DFT results

compound & space group & case & functional & remark & result \\
\hline
V2AlC MAX phase & P63/mmc & +2% biaxial strain in the (0001) plane & r²SCAN & - & density of states within about 0.2 eV of the Fermi energy 0.567 states/eV per atom; strain energy 9.751 meV atom⁻¹; ⟨σ$_∥$⟩ (tension positive) 6.673 GPa \\
BaCdOSe & Pm & - & PBE+D3(BJ) & doubtful: it includes the strain energy of another functional's geometry & formation energy -1.54 eV/atom \\